First-principles data

According to r2SCAN, quasi-harmonic to first order, phenakite-type Be₂GeO₄ has a r2SCAN Grüneisen parameter γ at room temperature of 0.59, a (∂P/∂T)_V at room temperature (r2SCAN) of 1.53 MPa/K, a linear thermal expansion coefficient along the a axis at room temperature (r2SCAN) of 2.6 10⁻⁶/K, a coefficient of thermal expansion α_b in the b direction at room temperature calculated with r2SCAN of 2.6 10⁻⁶/K and a r²SCAN linear thermal expansion coefficient α_c at room temperature of 3.8 10⁻⁶/K.
At the r2SCAN, quasi-harmonic to first order level, Pt₃CaO₆ (Cmmm) shows a r2SCAN Grüneisen parameter γ at room temperature of 1.23, a (∂P/∂T)_V at room temperature (r2SCAN) of 3.15 MPa/K, a linear thermal expansion coefficient along the a axis at room temperature (r2SCAN) of 4.9 10⁻⁶/K, a coefficient of thermal expansion α_b in the b direction at room temperature calculated with r2SCAN of 5.6 10⁻⁶/K and a r²SCAN linear thermal expansion coefficient α_c at room temperature of 5.2 10⁻⁶/K.